Simulation summary

compound, space group, system, theory, remark, result
La3MgO, Pm-3m, -, AM05, -, density of states within about 0.4 eV of the Fermi level 0.891 states/eV per atom
Mo6NaSe8, R-3, "sulfur replacing selenium (S_Se) (next to 4 Mo), 1 in 16", GFN1-xTB (tight binding), -, density of states within about 0.4 eV of the Fermi level 0.818 states/eV per atom
NiIrSi, F-43m, "antimony replacing silicon (Sb_Si), 1 in 8", r2SCAN+SOC, -, density of states within about 0.4 eV of the Fermi level 0.390 states/eV per atom
NbAlCN, P3m1, "boron replacing carbon (B_C), 1 in 9", PBEsol, doubtful: this method may have relaxed the cell to another structure than the given one, density of states within about 0.4 eV of the Fermi level 0.466 states/eV per atom
NiCo3As3S5, R3, "chromium replacing cobalt (Cr_Co), 1 in 6", HSE06, -, density of states within about 0.4 eV of the Fermi level 0.255 states/eV per atom
SnTi2HfS8, C2/m, -, LDA, -, density of states within about 0.4 eV of the Fermi level 0.236 states/eV per atom
Mg5Si3, I4/mcm, "lead replacing silicon (Pb_Si) (5-fold site), 8.33% Pb", r2SCAN, -, density of states within about 0.4 eV of the Fermi level 0.315 states/eV per atom
full-Heusler Co2MnGe, -, "arsenic replacing manganese (As_Mn), 12.5% As", r2SCAN+rVV10, -, density of states within about 0.4 eV of the Fermi level 0.332 states/eV per atom; spin polarisation near the Fermi level 56.76 %; net spin moment of the cell 38.2 μB; largest spin moment on one atom 3.339 μB
HfPtNiZn, F-43m, "neutral Pt-on-Hf antisite, 32-atom cell", PBEsol, -, density of states within about 0.4 eV of the Fermi level 0.579 states/eV per atom
Ni2As, Fm-3m, "platinum replacing nickel (Pt_Ni), 1 in 16", r2SCAN+rVV10, -, density of states within about 0.4 eV of the Fermi level 0.774 states/eV per atom
ScAsTe, P4/nmm, "neutral Sc interstitial, 24-atom cell", HSE06, -, density of states within about 0.4 eV of the Fermi level 0.117 states/eV per atom
RhRu5, P-6m2, "neutral nitrogen interstitial (N_i), 54-atom cell", HSE06, -, density of states within about 0.4 eV of the Fermi level 0.707 states/eV per atom
Au4Ba3, R-3, "platinum replacing gold (Pt_Au) (site 1 of 3), 1 in 16", HSE06, -, density of states within about 0.4 eV of the Fermi level 0.450 states/eV per atom
SrCr4Se8, R-3m, "Ta substituting for Cr (site 1 of 2), 1 in 8", r2SCAN, -, density of states within about 0.4 eV of the Fermi level 0.273 states/eV per atom; spin polarisation near the Fermi level 69.26 %; net spin moment of the cell 19.48 μB; largest spin moment on one atom 3.031 μB
Ga9Ag2Mg3, Immm, "lithium replacing silver (Li_Ag), 25% Li", r2SCAN+SOC, -, density of states within about 0.4 eV of the Fermi level 0.258 states/eV per atom
Zn2Au3Ti, P4/mmm, "lithium replacing zinc (Li_Zn), 1 in 8", r2SCAN, -, density of states within about 0.4 eV of the Fermi level 0.432 states/eV per atom; spin polarisation near the Fermi level 16.16 %; net spin moment of the cell 4.207 μB; largest spin moment on one atom 0.912 μB
In3CuAu6, R-3, "palladium replacing gold (Pd_Au) (next to 5 Au, 1 Cu and 5 In), 1 in 24", PBEsol, -, density of states within about 0.4 eV of the Fermi level 0.317 states/eV per atom
Mn5Si3-type Y5Si3, -, -, PBEsol, -, density of states within about 0.4 eV of the Fermi level 0.679 states/eV per atom
Ti2Hf2N3, P-1, "neutral hafnium antisite on the titanium site (Hf_Ti), 35-atom cell", PBEsol, -, density of states within about 0.4 eV of the Fermi level 0.417 states/eV per atom
Al2CoFe, I4_1/amd, "nickel replacing iron (Ni_Fe), 25% Ni", PBEsol, -, density of states within about 0.4 eV of the Fermi level 0.662 states/eV per atom; spin polarisation near the Fermi level -9.77 %; net spin moment of the cell 0.395 μB; largest spin moment on one atom 0.215 μB
Ag2CaGe2, Fmmm, -, MS-PBEl, -, density of states within about 0.4 eV of the Fermi level 0.319 states/eV per atom
Al7Ni5Rh2, P2/m, "neutral aluminum vacancy (V_Al) (site 2 of 4), 28-atom cell", HSE06, -, density of states within about 0.4 eV of the Fermi level 0.330 states/eV per atom
V5Mo4, I4/mmm, -, PBEsol, -, density of states within about 0.4 eV of the Fermi level 0.916 states/eV per atom
Ti13Si3, Pmm2, "neutral silicon vacancy (V_Si) (site 1 of 3), 32-atom cell", HSE03, -, density of states within about 0.4 eV of the Fermi level 0.709 states/eV per atom
Ag2Cu3, P42/m, "neutral Ag vacancy, 30-atom cell", HSE06, -, density of states within about 0.4 eV of the Fermi level 0.237 states/eV per atom
AlPdPt2, P4/mbm, -, HSE06, "doubtful: the cells may differ in a second way, such as a distortion that only some of them made, so their differences needn't come from the stated change", density of states within about 0.4 eV of the Fermi level 0.435 states/eV per atom
MoTa3AsP3, Amm2, "neutral tantalum vacancy (V_Ta) (next to 2 As and 4 P), 24-atom cell", PBEsol, -, density of states within about 0.4 eV of the Fermi level 0.427 states/eV per atom
PtY2Si3, Fmmm, -, HSE06, -, density of states within about 0.4 eV of the Fermi level 0.296 states/eV per atom
Cu4Pd5W, P4/mmm, "neutral copper vacancy (V_Cu) (site 2 of 2), 40-atom cell", BEEF-vdW, -, density of states within about 0.4 eV of the Fermi level 0.753 states/eV per atom
NiPtBa2, R3m, -, r2SCAN+rVV10, -, density of states within about 0.4 eV of the Fermi level 0.753 states/eV per atom; spin polarisation near the Fermi level -6.06 %; largest spin moment on one atom 0.417 μB
Al2Mg5Ba, Immm, "strontium replacing barium (Sr_Ba), 12.5% Sr", HSE06, -, density of states within about 0.4 eV of the Fermi level 0.353 states/eV per atom
Al8Pd4Sr, C2/m, "neutral aluminum vacancy (V_Al) (10-fold site), 26-atom cell", r2SCAN, -, density of states within about 0.4 eV of the Fermi level 0.339 states/eV per atom